First-principles data

* Ti2Fe2Rh2GaAl (space group P-4m2): PBEsol elastic stiffness c44 119.4 GPa, Poisson's ratio (Hill) 0.271, longitudinal sound speed in the polycrystalline material 6.715 km/s, shear sound speed (polycrystalline) 3.762 km/s, θD from elastic constants 532.6 K
* Co₆Cu₃AlIn₂ (space group C2/m): PBEsol average Co-site bond length (12 nearest neighbors) 2.598 Å
* ScMnNS (space group P4/mmm): r2SCAN+SOC net magnetization 1.1 Bohr magnetons per atom
* Na₄Cu₂I₅Cl (space group C2/m): HSE06 ρ 4.170 g/cc, average nearest-neighbor distance 2.795 Å, a 7.735 Å, lattice constant b 12.93 Å, c 7.755 Å, conventional-cell β 114.1 °
* trititanium aluminide (Ti₃Al) (space group P6₃/mmc), +1.8% shear strain between [1-100] and [0001]: HSE06 theoretical energy gap 0.0 eV; vs experiment: unstrained Ti3Al (P63/mmc): band gap 0 eV (metallic, no gap)
* Ti₃Mo₂Al (space group P4/mmm), at 4 GPa: MACE-MPA-0 (machine-learned potential) atomic volume 16 Å3/atom
* CoAlCl6 (space group C2/m): r2SCAN+rVV10 energy difference ΔE with respect to the C2 ordered configuration -0.019 meV/atom
* Fe₃Ni₅ (space group P4/mmm), at 9 GPa: r2SCAN a 2.466 Å, c 13.87 Å, ρ 9.073 g/cc, average nearest-neighbor distance 2.450 Å, minimum first-shell coordination distance d_min of Fe 2.463 Å, longest Fe–X distance (X = first-shell neighbor) 2.471 Å